Simulation summary

| formula | case | functional | remark | filled Kohn-Sham defect level relative to the conduction band minimum (charge -1, as a hydroxyl beside two trapped electrons) [eV] |
|---|---|---|---|---|
| a-InGaZnO4 (cooled at 3 K/ps) with interstitial H | per-site values, averaged | HISS | a learned potential made the glass; not checked against measurements; leaves out levels buried in the valence band, so may be too shallow; some of its traps are shallow in r2SCAN, and may ionise in a larger cell | -1.36 |